{"formula": "Im-3m Cr(100) on Fm-3m CaO(100)", "xc": "r²SCAN+rVV10", "shortest distance across the interface [Å]": 2.10, "interfacial dipole [eV]": 1.96}
{"formula": "cubic LuS(100)/cubic MgS(100) interface", "xc": "r²SCAN+rVV10", "shortest distance across the interface [Å]": 2.62, "interfacial dipole [eV]": 0.281}
{"formula": "hexagonal ZrB2(10-11)/tetragonal SnO2(110) interface", "xc": "r²SCAN+rVV10", "shortest distance across the interface [Å]": 1.48, "interfacial dipole [eV]": -1.70}
{"formula": "P63/mmc Ru(10-11) on Cm B4C(010)", "xc": "r²SCAN+rVV10", "shortest distance across the interface [Å]": 1.98, "interfacial dipole [eV]": 0.463}
{"formula": "fcc Au(100)/orthorhombic PbZrO3(001) interface", "xc": "r²SCAN+rVV10", "shortest distance across the interface [Å]": 2.28, "interfacial dipole [eV]": 1.30}
{"formula": "α2-Ti3Al(10-10)/tetragonal FeF2(101) interface", "xc": "r²SCAN+rVV10", "shortest distance across the interface [Å]": 1.91}
{"formula": "Fm-3m Pt(111) on P63/mmc BN(0001)", "xc": "r²SCAN+rVV10", "shortest distance across the interface [Å]": 3.18, "interfacial dipole [eV]": 0.973}
{"formula": "β-Ta2N(0001)/orthorhombic AlGaN2(010) [wurtzite (10-10)] interface, lattice match 2", "xc": "r²SCAN+rVV10", "shortest distance across the interface [Å]": 1.99, "interfacial dipole [eV]": 0.616}
{"formula": "tetragonal MnGa(001)/tetragonal BiOCl(001) interface", "xc": "r²SCAN+rVV10", "shortest distance across the interface [Å]": 2.92}
{"formula": "orthorhombic Y4C5(010)/c-BN(110) interface", "xc": "r²SCAN+rVV10", "shortest distance across the interface [Å]": 1.62, "interfacial dipole [eV]": -2.29}
{"formula": "Pnma TlAgTe(001) on Fd-3m Si(111)", "xc": "r²SCAN+rVV10", "shortest distance across the interface [Å]": 2.43}
{"formula": "body-centered tetragonal In(101)/tetragonal BaMoO4(001) interface", "xc": "r²SCAN+rVV10", "shortest distance across the interface [Å]": 2.57, "interfacial dipole [eV]": 0.607}
{"formula": "P63/mmc La(0001) on Fm-3m CdF2(111)", "xc": "r²SCAN+rVV10", "shortest distance across the interface [Å]": 2.36, "interfacial dipole [eV]": -1.50}
{"formula": "hexagonal Hf(10-10)/cubic C(100) interface", "xc": "r²SCAN+rVV10", "shortest distance across the interface [Å]": 2.30, "interfacial dipole [eV]": -0.823}
{"formula": "cubic YB12(110)/pyrochlore La2Zr2O7(110) interface", "xc": "r²SCAN+rVV10", "shortest distance across the interface [Å]": 1.38, "interfacial dipole [eV]": 0.408}
{"formula": "hexagonal Ti(0001)/tetragonal KAgO(101) interface", "xc": "r²SCAN+rVV10", "shortest distance across the interface [Å]": 1.92, "interfacial dipole [eV]": 3.45}
{"formula": "hexagonal Nb3Te4(11-20)/monoclinic V2O5(001) interface", "xc": "r²SCAN+rVV10", "shortest distance across the interface [Å]": 1.97, "interfacial dipole [eV]": -2.81}
{"formula": "orthorhombic Mo2C(010)/TiO2(101) (P42/mnm) interface", "xc": "r²SCAN+rVV10", "shortest distance across the interface [Å]": 2.07, "interfacial dipole [eV]": -0.679}
{"formula": "cubic LuS(100)/rhombohedral ZnSnO3(11-20) interface", "xc": "r²SCAN+rVV10", "shortest distance across the interface [Å]": 2.06, "interfacial dipole [eV]": -2.88}
{"formula": "cubic In2O3(100)/trigonal SiO2(01-11) interface", "xc": "r²SCAN+rVV10", "shortest distance across the interface [Å]": 1.58}
{"formula": "pyrite-type CuS2(100)/cubic CaTe(100) interface", "xc": "r²SCAN+rVV10", "shortest distance across the interface [Å]": 2.95, "interfacial dipole [eV]": 0.580}
{"formula": "tetragonal TiAlN2(001) [rock salt (100)]/cubic KZnF3(100) interface", "xc": "r²SCAN+rVV10", "shortest distance across the interface [Å]": 2.03, "interfacial dipole [eV]": 0.212}
{"formula": "P63/mmc Mg(0001) on Fm-3m CaF2(111)", "xc": "r²SCAN+rVV10", "shortest distance across the interface [Å]": 2.05, "interfacial dipole [eV]": 1.23}
{"formula": "trigonal B2O3(01-11)/tetragonal PbTiO3(210) interface", "xc": "r²SCAN+rVV10", "shortest distance across the interface [Å]": 1.46, "interfacial dipole [eV]": 1.97}